Computed values

Ga$_3$In$_5$NAs$_7$ [R3] by r²SCAN0 (remark: doubtful: it includes the strain energy of another functional's geometry) → energy of mixing from Ga8NAs7 and In8NAs7 in the R3 structure 51.56 meV/atom